α-PtO2 in P-3m1, no. 164, 2D slab, 1-layer-thick film / DFT (PBEsol) / electron affinity χ: 5.51 eV
In2CS in P3m1, no. 156, (11-20) surface plane, thickness t = 3.8 Å / DFT (PBEsol) / surface energy: 0.70 J/m2
L10 TiGa in P4/mmm, neutral O interstitial, 32-atom cell / DFT (LDA) / average DOS within approximately ±0.4 eV of the Fermi level: 0.667 states/eV per atom
ZnTe in P63mc, neutral Te interstitial, 36-atom cell / HSE06@PBE / calculated largest spacing between adjacent energy levels near the Fermi level: 1.218 eV / calculated HOMO-LUMO gap: 1.218 eV [experimental value: undoped ZnTe (F-43m): band gap = 2.3 eV (bulk)]